* SbP3O9 (C2221, orthorhombic): r2SCAN meta-GGA Sb 5s electron count per atom (filled states) 1.8, Sb 5s-band center vs. VBM (occupied states) -5.15 eV, Sb 5p electron count per atom (filled states) 1.2, Sb 5p-band center vs. VBM (occupied states) -4.85 eV, P 3p electron count per atom (filled states) 1.1, P 3p-band center vs. VBM (occupied states) -6.12 eV
* GdScS2I2 (Pmm2, orthorhombic): r2SCAN+rVV10 net magnetization 0.00 μB/atom
* VCoIr2 (P4/mmm, tetragonal): r2SCAN meta-GGA V 3d PDOS at E_F (states/eV/V atom) 0.63, Co 3d PDOS at E_F (states/eV/Co atom) 0.60, Ir 5d PDOS at E_F (states/eV/Ir atom) 0.46
* Li7PuO6 (R3, rhombohedral): r2SCAN+U volume 10.0 Å³ per atom
* SmOsSi3 (I4mm, tetragonal): r2SCAN meta-GGA bulk modulus B_0 132 GPa
* ScMn3Ge2 (P63/mmc, hexagonal): r2SCAN meta-GGA wavelength of the dip in R(λ) 410 nm, dip reflectance 39 %
* Mn6FeCo5 (Immm, orthorhombic): r2SCAN meta-GGA logarithmic volume derivative of the magnetic moment 0.56, bulk modulus B 170 GPa
* Pd6ZnIn5 (Immm, orthorhombic): r2SCAN meta-GGA computed band gap 0.00 eV
* Pt3InGa2 (P21/m, monoclinic): r2SCAN meta-GGA Ga 4s electron count per atom (filled states) 1.2, gallium 4s band centre (filled states only, Fermi level at zero) -6.97 eV, Ga 4p electron count per atom (filled states) 2.0, gallium 4p band centre (filled states only, Fermi level at zero) -4.28 eV
* SrEu2SbI3 (P4/mmm, tetragonal): r2SCAN+rVV10 unsigned on-site spin magnetic moment (Eu, w/ SOC) 6.89 μ_B, total spin magnetic moment with spin-orbit coupling 13.95 μB per formula unit
* La2Rh2GeSi (P4mm): r2SCAN meta-GGA abs. cross section per particle volume (small sphere in water, 400–700 nm) 14 μm²/μm³, abs. cross section per particle volume (small sphere in water, 700–1350 nm) 5.3 μm²/μm³
* La4CuGe8 (Pmm2, orthorhombic): r2SCAN meta-GGA La 5d PDOS at E_F (states/eV/La atom) 0.47, La 4f PDOS at E_F (states/eV/La atom) 0.062, Cu 3d PDOS at E_F (states/eV/Cu atom) 0.14, Ge 4s PDOS at E_F (states/eV/Ge atom) 0.019, Ge 4p PDOS at E_F (states/eV/Ge atom) 0.30